DFT results

[HSE06] V_O–Cl complex near the a-HfO2/a-SiO2 interface, 1.2 Å into the amorphous HfO2 from interface 1 (remark: one site in one model; a metastable level; the glass itself may hold the carrier; includes a wider rearrangement of the stack; this method missed its lab check): Et − Ev (+1/0), a-HfO2 = 4.98 eV
[HISS] Al_Hf near the a-HfO2/a-Al2O3 interface, 1.1 Å into the amorphous HfO2 from interface 2, at a site bonded to 6 O (remark: one site in one model; a metastable level in HSE06; includes a wider rearrangement of the stack; involves a charge at which the stack's own anions bond to each other; not converged with the cell's size; the same calculation in HSE06 missed its lab check): Et − Ev (+1/0), a-HfO2 = 1.71 eV